{"compound": "NbNiSi2", "space_group": "P4/nmm", "method": "PBEsol", "lowest optical phonon frequency at Γ (imaginary shown as negative) [cm-1]": 151.7}
{"compound": "TiRhCu", "space_group": "C2/c", "method": "PET-OMat-S (machine-learned potential)", "lowest optical phonon frequency at Γ (imaginary shown as negative) [cm-1]": 64.22}